Computed values

The reaction O-SiH(NMe2)2* + OH → O-Si(NMe2)2* + H2O (hydrogen abstraction by a radical; following O-H* + SiH(NMe2)3 → O-SiH(NMe2)2* + HNMe2; the grafted Si is bonded to one O of the surface) on α-cristobalite SiO2(101) with 4.9 single silanols per nm² (1.63 nm² cell) was studied in HSE06-D3(BJ)//r²SCAN+rVV10 (remark: not checked against measurements), where its energy of the separated products relative to the separated reactants equals -1.14 eV, its ΔE (separated reactants → adsorbed products, before desorption) equals -1.36 eV and its gaseous product desorption energy equals 0.22 eV.

Within rev-vdW-DF2, the loss of one H atom from adsorbed CH₃CHNHCH₃ to the Ru(0001) surface, leaving CH₃CNHCH₃* and H* (remark: not checked against measurements) is found to have an energy of reaction with all species adsorbed separately of -0.29 eV.

Within RPBE//r²SCAN+rVV10, the reaction In (adatom) + Al (top layer) → In (top layer) + Al (adatom) (an adatom's exchange into the top layer) on clean AlAs (110) facet (slab model with a 1.36 nm² lateral cell) (remark: not checked against measurements) is found to have a net energy change on reaction, ΔE of 1.18 eV and a reaction energy into the product at the optimal site identified of 1.04 eV.

the surface reaction W(CH₃)(ads) + O(ads) → W(CH₂)(ads) + OH(ads) on W(110) was studied in optB88-vdW//rev-vdW-DF2 (remark: this method puts whole depositions too far uphill), where its energy of reaction with all species adsorbed separately equals 1.03 eV.

Within ωB97M-V//r²SCAN+rVV10, the reaction Ge2H5* → GeH* + GeH4(g) (elimination from an adsorbed fragment; the group's GeH3 leaves with one of its own H atoms) at the two atoms of one dimer (Si-Ge2H5 and Si-H) on otherwise H-covered Si(001)-2×1 (2.36 nm² cell) (remark: not checked against measurements) is found to have a reaction energy ΔE_r to the isolated products of 1.67 eV, a surface reaction energy excluding product desorption of 1.35 eV and a product desorption energy of 0.33 eV.

the reaction Mo(N(CH3)2)4* → Mo(N(CH3)2)3* + N(CH3)2* on Si-terminated tetragonal MoSi2(112) was studied in RPBE//rev-vdW-DF2 (remark: this method puts whole depositions too far uphill), where its energy of reaction with all species adsorbed separately equals -3.31 eV.

Within RPBE//rev-vdW-DF2, the loss of one H atom from adsorbed CH₃C(CH)OH to the Ir(211) surface, leaving CH₃C(CH)O* and H* (remark: not checked against measurements) is found to have an energy of reaction with all species adsorbed separately of -0.56 eV.

Within rev-vdW-DF2, the dissociation of adsorbed CO₂ into adsorbed CO and O on the Co/Si-terminated CoSi₂(110) surface (remark: not checked against measurements) is found to have an energy of reaction with all species adsorbed separately of -1.58 eV.

Within rev-vdW-DF2, the reaction CH2CH* → CH2* + CH* on Si-terminated ZrSi2(021) (axes c < a < b) (remark: not checked against measurements) is found to have an energy of reaction with all species adsorbed separately of -0.15 eV.

Within RPBE//r²SCAN+rVV10, the etch step *Pt + *O → PtO(g) (the Pt is an adatom, and takes O from the terrace) on Pt(111) with 0.9 O per nm² on its terrace (1.07 nm² cell) (remark: not checked against measurements; its electronic state is in doubt) is found to have an energy change to the adsorbed product in its lowest-energy binding mode found of -0.73 eV.

the reaction Mo(N(CH3)2)4* + H* → Mo(N(CH3)2)3* + HN(CH3)2* on Mo(111) was studied in r²SCAN+rVV10//rev-vdW-DF2 (remark: this method puts whole depositions too far uphill), where its energy of reaction with all species adsorbed separately equals -2.51 eV.

The reaction [C8H17O3P]H* + MoCl5 → [C8H17O3P]MoCl4* + HCl at a full inhibitor layer of octylphosphonic acid (bound by OctPO3H2 + NH2* → PC8H18O3* + NH3; 4.3 per nm²) on amorphous Si₃N₄ surface with 4.3 NH₂ nm⁻² and 4.3 NH nm⁻² (1.16 nm² of surface per supercell) was studied in HSE06-D3(BJ)//r²SCAN+rVV10 (remark: not checked against measurements; a chelated product may be lower; its edge-sharing tetrahedra may be unusually reactive; one patch of a glass that a learned potential made; the slab has a lower form), where its energy of the separated products relative to the separated reactants equals 1.86 eV.

Within HSE06-D3(BJ)//r²SCAN+rVV10, the reaction O-H* + HfCl4 → O-HfCl3* + HCl at a full inhibitor layer of bis(dimethylamino)dimethylsilane (bound by SiMe2(NMe2)2 + H* → SiC4H12N* + C2H7N; 2.0 per nm²), less one molecule per cell, on amorphous TiO2 with 4.1 OH per nm² (1.46 nm² cell) (remark: not checked against measurements; one patch of a glass that a learned potential made) is found to have an energy of the separated products relative to the separated reactants of -1.08 eV.

The reaction O-H* + Hf(NMe2)4 → O-Hf(NMe2)3* + HNMe2 (Hf(NMe2)4 = tetrakis(dimethylamido)hafnium) at a full inhibitor layer of acetylacetone (enol) (bound by Hacac + OH* → C5H7O2* + H2O; 3.6 per nm²) on a-Al₂O₃ with a surface OH coverage of 7.2 per nm² (1.11 nm² of surface per supercell) was studied in r²SCAN+rVV10 (remark: not checked against measurements; one patch of a glass that a learned potential made; the slab has a lower form), where its energy of the separated products relative to the separated reactants equals 0.21 eV.

The reaction O-H* + O-ZrCl3* → (O)2ZrCl2* + HCl (later ligand exchange; following O-H* + ZrCl4 → O-ZrCl3* + HCl; the grafted Zr is bonded to one O and one OH of the surface) on OH-terminated amorphous InGaZnO₄ (6.9 OH/nm²) (slab model with a 1.16 nm² lateral cell) was studied in HSE06-D3(BJ)//r²SCAN+rVV10 (remark: not checked against measurements; one patch of a glass that a learned potential made), where its reaction energy ΔE_r to the isolated products equals 1.49 eV.

the reaction CH3CCH* → CH3CC* + H* on Al/Ir-terminated IrAl(110) was studied in RPBE//rev-vdW-DF2 (remark: not checked against measurements), where its energy of reaction with all species adsorbed separately equals 0.53 eV.

the reaction CH3CO* → CH3C* + O* on Rh(211) was studied in r²SCAN+rVV10//rev-vdW-DF2 (remark: not checked against measurements; the slab's lower magnetic state isn't used), where its energy of reaction with all species adsorbed separately equals -0.24 eV.

Within optB88-vdW//rev-vdW-DF2, the Ni(111) surface reaction cyclo[CH₂CH₂CHCHCH]* → HCp* + H* (HCp = cyclopentadiene) (remark: not checked against measurements) is found to have an energy of reaction with all species adsorbed separately of -0.23 eV.

Within rev-vdW-DF2//r²SCAN+rVV10, the reaction Hf(OiPr)4 → Hf(OiPr)3* + OiPr* (Hf(OiPr)4 = tetraisopropoxohafnium) on a-MoO₃ with 4.1 OH/nm² (Mo native oxide model) (1.46 nm² of surface per supercell) (remark: not checked against measurements; one patch of a glass that a learned potential made) is found to have a ΔE_rxn (separated reactants → adsorbed products) of -1.82 eV.

The reaction aniline → NHPh* + H* (by N-H scission) on clean Cu(111) (0.88 nm² of surface per supercell) was studied in optB88-vdW//r²SCAN+rVV10 (remark: not checked against measurements), where its reaction energy to the adsorbed products relative to the separated reactants (annealed surface) equals -0.29 eV.

the surface reaction cyclo[CH(SiCl₂)CHCHCHCH]* → (C5H5)* + SiCl₂* over the Si-terminated (101̄2) plane of NbSi₂ was studied in optB88-vdW//rev-vdW-DF2 (remark: not checked against measurements), where its energy of reaction with all species adsorbed separately equals 0.23 eV.

The etch step (*Ge)2(*SiF)GeF → the surface without it + GeF2(g) (GeF2 leaving, with its neighbour's F) on Si0.5Ge0.5(100)-(2×1), with one F on each dimer atom (1.22 nm² cell) was studied in r²SCAN+rVV10 (remark: not checked against measurements; for the first to leave a perfect terrace; one random arrangement of the alloy), where its reaction energy excluding product desorption equals 3.72 eV.

the reaction cyclo[CCHCHCHCHCH]* → CHCHCHCHCHC* on Ru/Si-terminated CsCl-type RuSi(110) was studied in optB88-vdW//rev-vdW-DF2 (remark: not checked against measurements), where its energy of reaction with all species adsorbed separately equals 1.08 eV.

Within r²SCAN+rVV10//rev-vdW-DF2, the reaction CHCHCH* → C2H2* + CH* on Al/Co-terminated CoAl(110) (remark: not checked against measurements; the slab's lower magnetic state isn't used) is found to have an energy of reaction with all species adsorbed separately of -1.02 eV.

Within RPBE//rev-vdW-DF2, the reaction Ni(Me-amd)2* + H* → Ni(Me-amd)* + HMe-amd* on Ni/Si-terminated NiSi(111) (HMe-amd: N,N'-dimethylacetamidine, Me-amd: N,N'-dimethylacetamidinate) (remark: this method puts whole depositions too far uphill) is found to have an energy of reaction with all species adsorbed separately of -1.16 eV.

Within RPBE//rev-vdW-DF2, CH₂OH(ads) → CH₂(ads) + OH(ads) on C49-TiSi₂(021) (Si termination, a < c < b) (remark: not checked against measurements) is found to have an energy of reaction with all species adsorbed separately of -1.15 eV.

Within RPBE//rev-vdW-DF2, the reaction MoO2(NH3)Br2* → MoO2(NH2)Br2* + H* on Mo/N-terminated β-Mo2N(001) (remark: this method puts whole depositions too far uphill) is found to have an energy of reaction with all species adsorbed separately of 0.32 eV.

Within HSE06-D3(BJ)//r²SCAN+rVV10, the reaction O-H* + HfCl4 → O-HfCl3* + HCl at a full inhibitor layer of trimethoxy(phenyl)silane (bound by SiPh(OMe)3 + H* → SiC8H11O2* + CH4O; 2.5 per nm²) on a-HfO₂ with a surface OH coverage of 6.7 per nm² (1.19 nm² of surface per supercell) (remark: not checked against measurements; one patch of a glass that a learned potential made; other bonds change too) is found to have a ΔE_rxn (separated reactants → adsorbed products) of 0.08 eV and an energy of the separated products relative to the separated reactants of 0.18 eV.

Within rev-vdW-DF2, the dissociation of adsorbed CH₃OH into adsorbed CH₂OH and H on the Al/Rh-terminated RhAl(110) surface (remark: not checked against measurements) is found to have an energy of reaction with all species adsorbed separately of 0.02 eV.

the surface reaction CH₃CH* → CH₃C* + H* on the Si-terminated MnP-type RhSi(011) surface (axes b < a < c) was studied in r²SCAN+rVV10//rev-vdW-DF2 (remark: not checked against measurements), where its energy of reaction with all species adsorbed separately equals 0.88 eV.

TiF₄* + AlCl₃* -> AlCl₃F* + TiF₃* on γ-TiAl(110) with Al termination was studied in r²SCAN+rVV10//rev-vdW-DF2 (remark: this method puts whole depositions too far uphill; the energy of spin polarization is rev-vdW-DF2's; the slab's lower magnetic state isn't used), where its energy of reaction with all species adsorbed separately equals 0.90 eV.

Within r²SCAN+rVV10//rev-vdW-DF2, CHC* → C2* + H* on the Al-terminated θ-CuAl₂(001) surface (remark: not checked against measurements; the surface itself rearranges) is found to have an energy of reaction with all species adsorbed separately of 0.36 eV.